We ran r²SCAN+rVV10 with HSE06 band edges on the BeTe(110) [F-43m]/BaSnO3(110) [Pm-3m] heterojunction, fit 4 and found that its hole barrier from BeTe into BaSnO3 is 2.23 eV and its electron barrier from BaSnO3 into BeTe is 2.03 eV. When the LiCoO2(10-14) [R-3m]/SrGeTeO6(11-20) [P312] heterojunction, fit 2 is calculated with r²SCAN+rVV10 with HSE06 band edges, the hole barrier from LiCoO2 into SrGeTeO6 is 1.80 eV and the electron barrier from SrGeTeO6 into LiCoO2 is 0.802 eV. When the TlInS2(0001) [P6_3/mmc]/SrTiO3(100) [Pm-3m] heterojunction is calculated with r²SCAN+rVV10 with HSE06 band edges, the hole barrier from TlInS2 into SrTiO3 is 3.21 eV and the electron barrier from SrTiO3 into TlInS2 is 0.661 eV. When the Si(111) [Fd-3m]/Ca3VN3(010) [Cmcm] heterojunction is calculated with r²SCAN+rVV10 with HSE06 band edges, the hole barrier from Si into Ca3VN3 is 0.665 eV and the electron barrier from Ca3VN3 into Si is -0.127 eV. When the GeS(100) [Pnma]/Li3As(0001) [P6_3/mmc] heterojunction is calculated with r²SCAN+rVV10 with HSE06 band edges, the hole barrier from GeS into Li3As is -1.07 eV and the electron barrier from Li3As into GeS is -0.467 eV. When the Al2O3(0001) [R-3c]/MoS2(0001) [R3m] heterojunction, fit 2 is calculated with r²SCAN+rVV10 with HSE06 band edges, the hole barrier from Al2O3 into MoS2 is -1.55 eV and the electron barrier from MoS2 into Al2O3 is 5.24 eV. When the HgF2(110) [Fm-3m]/BaTiO3(110) [P4mm] heterojunction is calculated with r²SCAN+rVV10 with HSE06 band edges, the hole barrier from HgF2 into BaTiO3 is -1.93 eV and the electron barrier from BaTiO3 into HgF2 is -2.73 eV. When the K2SnCl6(100) [Fm-3m]/BaTe(100) [Fm-3m] heterojunction is calculated with r²SCAN+rVV10 with HSE06 band edges, the hole barrier from K2SnCl6 into BaTe is -2.79 eV and the electron barrier from BaTe into K2SnCl6 is -1.14 eV. When the Ag2SiO3(011) [P2_12_12_1]/TiO2(100) [P4_2/mnm] heterojunction is calculated with r²SCAN+rVV10 with HSE06 band edges, the hole barrier from Ag2SiO3 into TiO2 is 0.670 eV and the electron barrier from TiO2 into Ag2SiO3 is -0.685 eV. We ran r²SCAN+rVV10 with HSE06 band edges on the AgBr(110) [Fm-3m]/CuInS2(110) [I-42d] heterojunction and found that its hole barrier from AgBr into CuInS2 is -0.560 eV and its electron barrier from CuInS2 into AgBr is 0.196 eV. When the GaN(110) [F-43m]/BaTiO3(010) [Amm2] heterojunction is calculated with r²SCAN+rVV10 with HSE06 band edges, the hole barrier from GaN into BaTiO3 is 1.69 eV and the electron barrier from BaTiO3 into GaN is 1.18 eV. We ran r²SCAN+rVV10 with HSE06 band edges on the CdTe(111)B [F-43m]/Li2O(111) [Fm-3m] heterojunction and found that its hole barrier from CdTe into Li2O is 0.644 eV and its electron barrier from Li2O into CdTe is -4.73 eV. When the CaWO4(001) [I4_1/a]/Sb2S3(100) [Pnma] heterojunction is calculated with r²SCAN+rVV10 with HSE06 band edges, the hole barrier from CaWO4 into Sb2S3 is -2.68 eV and the electron barrier from Sb2S3 into CaWO4 is 1.11 eV. When the CuGaS2(110) [I-42d]/Si(100) [Fd-3m] heterojunction, fit 3 is calculated with r²SCAN+rVV10 with HSE06 band edges, the hole barrier from CuGaS2 into Si is -0.393 eV and the electron barrier from Si into CuGaS2 is 0.675 eV. When the PbTe(100) [Fm-3m]/KBr(100) [Fm-3m] heterojunction is calculated with r²SCAN+rVV10 with HSE06 band edges, the hole barrier from PbTe into KBr is 2.59 eV and the electron barrier from KBr into PbTe is -2.54 eV. When the TiS2(0001) [P-3m1]/AlAsO4(0001) [P3_121] heterojunction is calculated with r²SCAN+rVV10 with HSE06 band edges, the hole barrier from TiS2 into AlAsO4 is 2.94 eV and the electron barrier from AlAsO4 into TiS2 is -2.68 eV. When Fd-3m MgSc2S4(100) on P63mc GaN(11-20) is calculated with r²SCAN+rVV10 with HSE06 band edges, the hole barrier from MgSc2S4 into GaN is -0.776 eV and the electron barrier from GaN into MgSc2S4 is -1.37 eV. When the BaSe(100) [Fm-3m]/Ca2Ge(100) [Pnma] heterojunction is calculated with r²SCAN+rVV10 with HSE06 band edges, the hole barrier from BaSe into Ca2Ge is -2.39 eV and the electron barrier from Ca2Ge into BaSe is -0.421 eV. When the ZnSe(110) [F-43m]/Si3N4(10-10) [P31c] heterojunction is calculated with r²SCAN+rVV10 with HSE06 band edges, the hole barrier from ZnSe into Si3N4 is 1.77 eV and the electron barrier from Si3N4 into ZnSe is -2.03 eV. We ran r²SCAN+rVV10 with HSE06 band edges on the MgB9N(01-15) [R-3m]/CuGaSe2(103) [I-42d] heterojunction and found that its hole barrier from MgB9N into CuGaSe2 is 0.0749 eV and its electron barrier from CuGaSe2 into MgB9N is 1.06 eV. We ran r²SCAN+rVV10 with HSE06 band edges on the PtO2(110) [Pnnm]/SiC2N4(110) [Pn-3m] heterojunction and found that its hole barrier from PtO2 into SiC2N4 is -0.666 eV and its electron barrier from SiC2N4 into PtO2 is -4.12 eV. We ran r²SCAN+rVV10 with HSE06 band edges on the CaO(100) [Fm-3m]/Pb3O4(100) [Pbam] heterojunction and found that its hole barrier from CaO into Pb3O4 is 0.677 eV and its electron barrier from Pb3O4 into CaO is 4.25 eV. When Fm-3m BaO(100) on Pm-3m SrTiO3(100) is calculated with r²SCAN+rVV10 with HSE06 band edges, the hole barrier from BaO into SrTiO3 is 0.212 eV and the electron barrier from SrTiO3 into BaO is 0.104 eV. We ran r²SCAN+rVV10 with HSE06 band edges on Pnma SrCO3(101) on Fm-3m ZrO2(110) and found that its hole barrier from SrCO3 into ZrO2 is -1.00 eV and its electron barrier from ZrO2 into SrCO3 is 0.403 eV.